Crystal & Symmetry & Theory & Calculated VBM–CBM gap [eV] \\
\hline
SnSb$_{3}$As & Cc & HSE06 hybrid DFT & 0.55 \\
LiRbSeO$_{4}$ & P6$_{3}$ & HSE06 hybrid DFT & 6.12 \\